Within RPBE, the asymmetric 104° (2 -3 5)/(-1 0 -1) GB in MnP-type NiSi with interstitial C (stability rank 47 (of 147 sites, from the most stable down) by ML interatomic potential, 0.79 solute atoms per nm² of area) (remark: not checked against measurements; the solute changed the boundary's structure; may depend on the cell's size) is found to have an impurity segregation energy measured from its most stable position in bulk NiSi (negative if trapped) of -0.34 eV.